PBEsol gives BaSrCa2Zn [P4/mmm] an electronic density of states near the Fermi level (within about 0.2 eV) of 1.273 states/eV per atom, a Hill-averaged shear modulus G_H of 9.10 GPa, a polycrystalline Young's modulus (Hill) of 23.35 GPa, an elastic stiffness constant C11 of 34.75 GPa, an elastic stiffness constant C12 of 9.00 GPa and an elastic stiffness constant C13 of 10.55 GPa.
LDA gives HfZrW2Ge2 [I4mm] an electronic density of states near the Fermi level (within about 0.2 eV) of 0.484 states/eV per atom.
OFR2 gives ZrScLa2P4 [No. 10] (in the unit cell of Y2ScZrP4) an electronic density of states near the Fermi level (within about 0.2 eV) of 0.232 states/eV per atom.
r2SCAN predicts that Rh2RuLaB [No. 123] (in the unit cell of ScRuRh2B) has an electronic density of states near the Fermi level (within about 0.2 eV) of 0.585 states/eV per atom, a ħω_p (directional average) of 5.145 eV, a bare in-plane plasma frequency ω_p,ab of 4.885 eV, an unscreened plasma frequency along c of 5.629 eV, a direction-averaged ρλ of 10.11 10⁻¹⁶ Ω m² and an in-plane ρλ product of 11.31 10⁻¹⁶ Ω m².
OFR2 gives CrTaC [No. 156] (+1.5% (11-20) biaxial strain) an electronic density of states near the Fermi level (within about 0.2 eV) of 0.469 states/eV per atom and an average Fermi velocity of 3.712 10⁵ m/s.
SOGGA11 gives V3B4 [No. 71] (uniaxial [100] strain of -2%) an electronic density of states near the Fermi level (within about 0.2 eV) of 0.470 states/eV per atom, a strain energy of 6.396 meV atom⁻¹ and a tension-positive uniaxial stress of -11.04 GPa.
r2SCAN+rVV10 gives GaIr3Sc2 [No. 166] an electronic density of states near the Fermi level (within about 0.2 eV) of 0.616 states/eV per atom.
rVV10 predicts that Ti4C2SbTe [No. 187] has an electronic density of states near the Fermi level (within about 0.2 eV) of 0.595 states/eV per atom.
HSE06 predicts that Mg2Ir3Sb [P-3m1] has an electronic density of states near the Fermi level (within about 0.2 eV) of 0.229 states/eV per atom, a Hill-averaged shear modulus G_H of 92.51 GPa, a polycrystalline Young's modulus (Hill) of 239.2 GPa, an elastic stiffness constant C11 of 331.8 GPa, an elastic stiffness constant C12 of 128.5 GPa and an elastic stiffness constant C13 of 114.7 GPa.
r2SCAN predicts that TiC [P6/mmm] (on the lattice of TiO) has an electronic density of states near the Fermi level (within about 0.2 eV) of 0.643 states/eV per atom, a ħω_p (directional average) of 5.343 eV, a bare in-plane plasma frequency ω_p,ab of 4.554 eV, an unscreened plasma frequency along c of 6.645 eV, a direction-averaged ρλ of 8.014 10⁻¹⁶ Ω m² and an in-plane ρλ product of 11.40 10⁻¹⁶ Ω m².
SCAN gives TaZnGaMg [I-4m2] an electronic density of states near the Fermi level (within about 0.2 eV) of 0.788 states/eV per atom and an average Fermi velocity of 3.248 10⁵ m/s.
PBEsol gives Ga2MgSr [No. 160] an electronic density of states near the Fermi level (within about 0.2 eV) of 0.523 states/eV per atom, an average Fermi velocity of 4.452 10⁵ m/s, a Hill-averaged shear modulus G_H of 20.66 GPa, a polycrystalline Young's modulus (Hill) of 52.04 GPa, an elastic stiffness constant C11 of 71.10 GPa and an elastic stiffness constant C12 of 27.46 GPa.
AM05+U predicts that Ir2La [No. 227] has an electronic density of states near the Fermi level (within about 0.2 eV) of 0.581 states/eV per atom.
PBEsol gives AlZn2Au3 [No. 65] an electronic density of states near the Fermi level (within about 0.2 eV) of 0.221 states/eV per atom.
LDA predicts that Sc2Mn2Ni3Rh [Fmmm] has an electronic density of states near the Fermi level (within about 0.2 eV) of 0.574 states/eV per atom, a spin polarization around the Fermi energy of -49.98 % and a highest spin magnetic moment among all atomic sites of 3.391 Bohr magnetons.
AM05 gives Co4Si [No. 87] (uniaxial [001] strain of -1.5%) an electronic density of states near the Fermi level (within about 0.2 eV) of 1.335 states/eV per atom, a spin polarization around the Fermi energy of -56.36 % and a highest spin magnetic moment among all atomic sites of 1.173 Bohr magnetons.
r2SCAN+SOC gives Au2InSb [No. 6] (uniaxial [010] strain of +1.5%) an electronic density of states near the Fermi level (within about 0.2 eV) of 0.386 states/eV per atom, an average Fermi velocity of 9.085 10⁵ m/s, a strain energy of 0.695 meV atom⁻¹ and a tension-positive uniaxial stress of 0.489 GPa.
PBEsol gives ScTa2 [Fd-3m] an electronic density of states near the Fermi level (within about 0.2 eV) of 2.191 states/eV per atom, a ħω_p (directional average) of 4.576 eV and a direction-averaged ρλ of 6.719 10⁻¹⁶ Ω m².
HSE12s predicts that Zr2Te [No. 164] has an electronic density of states near the Fermi level (within about 0.2 eV) of 0.360 states/eV per atom and an average Fermi velocity of 2.269 10⁵ m/s.
PBEsol predicts that δ′-NbN [P63/mmc] (+1.5% uniaxial strain along [1-100]) has an electronic density of states near the Fermi level (within about 0.2 eV) of 0.210 states/eV per atom, an average Fermi velocity of 4.764 10⁵ m/s, a strain energy of 3.754 meV atom⁻¹ and a tension-positive uniaxial stress of 7.550 GPa.
r2SCAN gives Co2YSi2 [No. 139] (in the unit cell of YAu2Si2) an electronic density of states near the Fermi level (within about 0.2 eV) of 0.576 states/eV per atom, a spin polarization around the Fermi energy of 5.70 %, a highest spin magnetic moment among all atomic sites of 0.976 Bohr magnetons, a ħω_p (directional average) of 4.508 eV, a bare in-plane plasma frequency ω_p,ab of 4.573 eV and an unscreened plasma frequency along c of 4.377 eV.
optB88-vdW gives alpha-tantalum hemicarbide an electronic density of states near the Fermi level (within about 0.2 eV) of 0.243 states/eV per atom and an average Fermi velocity of 4.576 10⁵ m/s.
HSE06 gives Hf3Si5 [No. 189] an electronic density of states near the Fermi level (within about 0.2 eV) of 0.433 states/eV per atom, an elastic stiffness constant C11 of 120.5 GPa, an elastic stiffness constant C12 of 169.7 GPa, an elastic stiffness constant C13 of 101.0 GPa, an elastic stiffness constant C33 of 224.9 GPa and an elastic stiffness constant C44 of 84.62 GPa.
rev-vdW-DF2 gives WMnF6 [No. 148] an electronic density of states near the Fermi level (within about 0.2 eV) of 0.840 states/eV per atom, a spin polarization around the Fermi energy of -100 % and a highest spin magnetic moment among all atomic sites of 4.464 Bohr magnetons.
HSE06 gives Zn2CuZr3 [No. 99] an electronic density of states near the Fermi level (within about 0.2 eV) of 0.440 states/eV per atom.
TM predicts that TiBaAs2 [No. 194] (+1.2% (0001) biaxial strain) has an electronic density of states near the Fermi level (within about 0.2 eV) of 0.282 states/eV per atom, a strain energy of 1.820 meV atom⁻¹ and a direction-averaged in-plane stress σ_ip (positive for tension) of 1.034 GPa.
r2SCAN gives GaZnMg [No. 216] an electronic density of states near the Fermi level (within about 0.2 eV) of 0.317 states/eV per atom, an average Fermi velocity of 10.65 10⁵ m/s, a ħω_p (directional average) of 7.428 eV and a direction-averaged ρλ of 10.35 10⁻¹⁶ Ω m².
PBEsol+D3(BJ) gives BaLi3 [Pmmm] (on the lattice of BaMg3) (remark: doubtful) an electronic density of states near the Fermi level (within about 0.2 eV) of 0.775 states/eV per atom and an average Fermi velocity of 3.810 10⁵ m/s.
LDA gives PtCu2 [C2/m] an electronic density of states near the Fermi level (within about 0.2 eV) of 0.463 states/eV per atom.
rev-vdW-DF2 gives AgB [R-3m] an electronic density of states near the Fermi level (within about 0.2 eV) of 0.267 states/eV per atom.
r2SCAN predicts that Ti2VMoN4 [P-6m2] has an electronic density of states near the Fermi level (within about 0.2 eV) of 0.528 states/eV per atom.
HSEsol predicts that Ca3PN3 [No. 123] has an electronic density of states near the Fermi level (within about 0.2 eV) of 0.236 states/eV per atom, a Hill-averaged shear modulus G_H of 61.71 GPa, a polycrystalline Young's modulus (Hill) of 147.9 GPa, an elastic stiffness constant C11 of 139.0 GPa, an elastic stiffness constant C12 of 38.88 GPa and an elastic stiffness constant C13 of 49.83 GPa.